Computed values

Within HSE06 hybrid DFT, SnAu5Ag3 (space group Imm2) is found to have a volume per atom of 18.2 Å³/atom.
Within HSEsol, a neutral P vacancy (site 6 of 6) in In3GaAl2P6 (space group Pm) (24-atom cell) is found to have a calculated widest band gap in the vicinity of the Fermi level of 0.628 eV and a calculated occupied-unoccupied gap of 0.000 eV.
ordered Cs0.5Rb1.5Li2SiO4 (space group P1) was studied in r2SCAN meta-GGA, where its average electron effective mass equals 0.47 m₀.
The neutral point defect As_{Se} (site 3 of 4) in Tl2AgAsSe4 (space group P1) (calculated in a cell of 32 atoms) was studied in MS1, where its cell spin magnetic moment equals 1 Bohr magnetons and its maximum site-projected spin moment equals 0.187 Bohr magnetons.
The point defect Pb_{Ag} in Al4AgYGe2 (space group R-3m) (1 out of 4) was studied in HSE06 hybrid DFT, where its near-Fermi-level density of states (DOS, window half-width ≈ 0.4 eV) equals 0.265 states/eV per atom.
The neutral point defect Va_{Hf} in HfCu2Br6 (space group R-3) (calculated in a cell of 36 atoms) was studied in rev-vdW-DF2, where its calculated widest band gap in the vicinity of the Fermi level equals 1.545 eV and its calculated occupied-unoccupied gap equals 0.000 eV.
Within LDA (VWN), a sheet of SnGeSeTe (space group Pm) (1 layer) is found to have a calculated energy gap of 0.53 eV.
Within DFT-LDA, a (0001)-oriented film of In2AgNi2 (≈10-Å-thick layer with the outermost In substituted by Pd, indices in the ordered crystal's lattice basis) is found to have a near-Fermi-level density of states (DOS, window half-width ≈ 0.2 eV) of 0.574 states/eV per atom.
Within PBEsol+SOC, VCo5 (space group Cmmm) (remark: doubtful) is found to have a total magnetic moment per atom of 0.73 μB/atom.
The neutral point defect Va_{Ag} (next to 8 Ag, 2 Mg and 4 Y) in Ag5Y2Mg (space group I4/mmm) (32-atom cell, μi = μi(pure element)) was studied in HSE06 hybrid DFT (remark: doubtful: it includes the strain energy of another functional's geometry), where its defect formation enthalpy ΔHf equals 0.94 eV.
Zr3TiSe4 (space group Fdd2) was studied in PET-MAD-S 1.6 (machine-learned potential), where its volume per atom equals 19.5 Å³/atom.
Within r2SCAN meta-GGA, the ZnNiBe6(11-20) surface (space group R-3m) (3.7 Å thick) is found to have a work function of 4.97 eV.
the In4Ni2MgCa(010) surface (space group Amm2) (10.5 Å thick) was studied in HSE06 hybrid DFT (remark: doubtful: it includes the strain energy of another functional's geometry), where its surface energy equals 1.03 J/m2.
Within OFR2, the point defect C_{B} in CrB-type manganese monoboride (C doping level: 25%) is found to have a near-Fermi-level density of states (DOS, window half-width ≈ 0.4 eV) of 0.485 states/eV per atom, a spin polarisation near the Fermi level of 0.12 %, a cell spin magnetic moment of 6.831 Bohr magnetons and a maximum site-projected spin moment of 1.844 Bohr magnetons.
the GaIr2YSi(100) surface (space group P4/nmm) (10.2 Å thick) was studied in r2SCAN meta-GGA, where its average nearest-neighbor distance ⟨dNN⟩ equals 2.519 Å, its z_max − z_min of the slab's atomic positions equals 8.448 Å and its closest atom–atom distance equals 2.323 Å.
Within HSE06 hybrid DFT, the ScYLa2O6(010) surface (space group P21/c) (11.8 Å thick) is found to have a calculated energy gap of 4.57 eV.
Within r2SCAN meta-GGA, the point defect Hg_{Al} (next to 5 Al, 2 Rh and 2 Ti) in Al8CuRhTi2 (space group P4/mmm) (1 out of 16) is found to have a ΔE_sub of 0.57 eV.
The (110) surface of Ta2Nb2Ru (space group I4/mmm) (9.0 Å film) was studied in GGA-PBEsol, where its work function equals 4.56 eV.
the BiKSe2(11-20) surface (space group R3m) (8.4 Å thick) was studied in GGA-PBEsol, where its E_vac − E_VBM equals 4.53 eV.
Within vdW-DF-cx, the neutral point defect Va_{Cu} in Cu4Au (space group C2/m) (30-atom simulation cell, Au-rich chemical potentials) (remark: doubtful: it includes the strain energy of another functional's geometry) is found to have a defect formation enthalpy ΔHf of 1.28 eV.
Within GGA-PBEsol, Mg2Ge2PAs3 (space group P1) is found to have a volume per atom of 23.9 Å³/atom.
Within TM, Ge substituting for Al (site 4 of 4) in In3Al4As4Sb3 (space group Cm) (1 in 12) (remark: doubtful: it includes the strain energy of another functional's geometry) is found to have a ΔE_sub of 0.91 eV.
The point defect In_{Si} in Hf4SiN2 (space group Cmcm) (1 out of 4) was studied in HSE06 hybrid DFT, where its ΔE_sub equals 2.07 eV.
Within r2SCAN meta-GGA, the point defect La_{V} in scheelite-type scandium vanadate (1 out of 8) (remark: doubtful) is found to have a ΔE_sub of 3.67 eV.
Within r2SCAN+rVV10, Fe4HfGe2 (space group P42/mnm) is found to have a total magnetic moment per atom of 1.38 μB/atom.
The neutral point defect Al_{In} (site 2 of 2) in ordered In0.375Ga0.375Al0.25P (space group Pmm2) (64-atom cell, μi = μi(pure element)) was studied in r2SCAN meta-GGA, where its defect formation enthalpy ΔHf equals -0.87 eV.
ScCl2Br (space group C2/m) was studied in PET-MAD-S 1.6+D3(BJ) (machine-learned potential), where its compression modulus equals 15 GPa.
the Ir5Fe(010) surface (space group Cm) (4.1 Å thick) was studied in GGA-PBEsol, where its surface energy equals 3.22 J/m2.
A neutral K vacancy (site 1 of 2) in KFeSSe (space group P2) (48-atom cell) was studied in HSE06 hybrid DFT (remark: doubtful: the k-mesh, or the interpolation on it, may be too coarse), where its calculated widest band gap in the vicinity of the Fermi level equals 1.904 eV and its cell spin magnetic moment equals 1 Bohr magnetons.
Within PET-OMAD-S (machine-learned potential), the PdSrTe(110) surface (space group I41md) (14.1 Å thick) is found to have a surface energy of 0.57 J/m2.
Within r2SCAN meta-GGA, Sn4MnSe5 (space group I4) is found to have a calculated energy gap of 0.47 eV.
The neutral point defect Co_{In} (12-fold site) in In5CoHf (space group P4/mmm) (calculated in a cell of 28 atoms) was studied in N12, where its near-Fermi-level density of states (DOS, window half-width ≈ 0.4 eV) equals 0.497 states/eV per atom, its spin polarisation near the Fermi level equals -5.96 %, its cell spin magnetic moment equals 0.536 Bohr magnetons and its maximum site-projected spin moment equals 0.747 Bohr magnetons.